Computed values

Within DFT-r2SCAN, HfTaNiP (P21/m) is found to have a Vzz(P) of 0.69 ×10²¹ V/m² and a phosphorus electric field gradient (EFG) asymmetry parameter of 0.01. Within DFT-r2SCAN, Y2NbIr3 (P63/mmc) is found to have a Vzz(Y) of 2.93 ×10²¹ V/m², an yttrium electric field gradient (EFG) asymmetry parameter of 0.00, a Vzz(Nb) of -12.9 ×10²¹ V/m², a niobium electric field gradient (EFG) asymmetry parameter of 0.00, an unsigned quadrupole coupling constant (QCC) of Nb of 99.7 MHz and a highest NQR transition frequency for Nb of 16.6 MHz. the La-Ag-In-Ga compound LaAgInGa2 (I-4m2) was studied in DFT-r2SCAN, where its Vzz(In) equals -8.06 ×10²¹ V/m², its indium electric field gradient (EFG) asymmetry parameter equals 0.00, its unsigned quadrupole coupling constant (QCC) of In equals 150 MHz, its highest NQR transition frequency for In equals 25.1 MHz, its Vzz(Ga) equals -1.23 ×10²¹ V/m² and its gallium electric field gradient (EFG) asymmetry parameter equals 0.10. Within DFT-r2SCAN, Ni6AlSi (nickel aluminum silicide) (P4/mmm) is found to have a Vzz(Al) of 0.14 ×10²¹ V/m², an aluminum electric field gradient (EFG) asymmetry parameter of 0.00, an unsigned quadrupole coupling constant (QCC) of Al of 0.510 MHz, a highest NQR transition frequency for Al of 0.153 MHz, a Vzz(Si) of -0.12 ×10²¹ V/m² and a silicon electric field gradient (EFG) asymmetry parameter of 0.00. Within r²SCAN+rVV10, NiPS (Pbcn) is found to have a Vzz(S) of 12.6 ×10²¹ V/m², a sulfur electric field gradient (EFG) asymmetry parameter of 0.72, an unsigned quadrupole coupling constant (QCC) of S of 21.2 MHz and a highest NQR transition frequency for S of 11.5 MHz. Na2CeMnCl8 (P2/m) was studied in r²SCAN+U+rVV10, where its Vzz(Na) equals 0.59 ×10²¹ V/m², its sodium electric field gradient (EFG) asymmetry parameter equals 0.43, its unsigned quadrupole coupling constant (QCC) of Na equals 1.48 MHz, its highest NQR transition frequency for Na equals 0.761 MHz, its Vzz(Mn) equals -7.23 ×10²¹ V/m² and its manganese electric field gradient (EFG) asymmetry parameter equals 0.25. Ba2NiGe (barium nickel germanide) (R3m) was studied in r²SCAN+rVV10, where its Vzz(Ni) equals 3.59 ×10²¹ V/m², its nickel electric field gradient (EFG) asymmetry parameter equals 0.00, its unsigned quadrupole coupling constant (QCC) of Ni equals 14.0 MHz, its highest NQR transition frequency for Ni equals 7.02 MHz, its Vzz(Ge) equals -1.39 ×10²¹ V/m² and its germanium electric field gradient (EFG) asymmetry parameter equals 0.00. ScCrO2Br2 (Pmm2) was studied in r²SCAN+U+rVV10, where its Vzz(Sc) equals -3.14 ×10²¹ V/m², its scandium electric field gradient (EFG) asymmetry parameter equals 0.45, its unsigned quadrupole coupling constant (QCC) of Sc equals 16.7 MHz, its highest NQR transition frequency for Sc equals 3.51 MHz, its Vzz(Cr) equals -2.65 ×10²¹ V/m² and its chromium electric field gradient (EFG) asymmetry parameter equals 0.32. AgSnSeS (P4mm) was studied in r²SCAN+rVV10, where its Vzz(Ag) equals 4.37 ×10²¹ V/m², its silver electric field gradient (EFG) asymmetry parameter equals 0.00, its Vzz(Sn) equals -12.9 ×10²¹ V/m², its tin electric field gradient (EFG) asymmetry parameter equals 0.00, its Vzz(Se) equals -22.1 ×10²¹ V/m² and its selenium electric field gradient (EFG) asymmetry parameter equals 0.00. Within DFT-r2SCAN, As3P (Pmm2) is found to have a Vzz(P) of 2.46 ×10²¹ V/m² and a phosphorus electric field gradient (EFG) asymmetry parameter of 0.86. Within r²SCAN+rVV10, ZnIn2Se4 (I-4) is found to have a Vzz(Zn) of -0.40 ×10²¹ V/m², a zinc electric field gradient (EFG) asymmetry parameter of 0.00, an unsigned quadrupole coupling constant (QCC) of Zn of 1.18 MHz, a highest NQR transition frequency for Zn of 0.355 MHz, a Vzz(Se) of -17.4 ×10²¹ V/m² and a selenium electric field gradient (EFG) asymmetry parameter of 0.37. Within r²SCAN+rVV10, C10H10O2S2 (C2/c) is found to have a Vzz(O) of 17.0 ×10²¹ V/m², an oxygen electric field gradient (EFG) asymmetry parameter of 0.82, an unsigned quadrupole coupling constant (QCC) of O of 10.5 MHz, a highest NQR transition frequency for O of 2.87 MHz, a Vzz(S) of 16.5 ×10²¹ V/m² and a sulfur electric field gradient (EFG) asymmetry parameter of 0.56. Within DFT-r2SCAN, the Ta-Cr-Pt compound TaCr3Pt12 (P4/mmm) is found to have a Vzz(Ta) of -3.18 ×10²¹ V/m², a tantalum electric field gradient (EFG) asymmetry parameter of 0.00, an unsigned quadrupole coupling constant (QCC) of Ta of 244 MHz and a highest NQR transition frequency for Ta of 52.2 MHz. Within r²SCAN+U, SrW4O12 (Im-3m) is found to have a Vzz(Sr) of 0.00 ×10²¹ V/m², a Vzz(W) of -7.15 ×10²¹ V/m², a tungsten electric field gradient (EFG) asymmetry parameter of 0.00, a Vzz(O) of 3.47 ×10²¹ V/m², an oxygen electric field gradient (EFG) asymmetry parameter of 0.39 and an unsigned quadrupole coupling constant (QCC) of O of 2.15 MHz. Within r²SCAN+rVV10, Cd3Te2Se (Cc) is found to have a Vzz(Se) of 1.61 ×10²¹ V/m² and a selenium electric field gradient (EFG) asymmetry parameter of 0.30. CaAu8Zn2 (C2/m) was studied in DFT-r2SCAN, where its Vzz(Ca) equals -1.43 ×10²¹ V/m², its calcium electric field gradient (EFG) asymmetry parameter equals 0.69, its unsigned quadrupole coupling constant (QCC) of Ca equals 1.41 MHz, its highest NQR transition frequency for Ca equals 0.286 MHz, its Vzz(Zn) equals 2.68 ×10²¹ V/m² and its zinc electric field gradient (EFG) asymmetry parameter equals 0.55.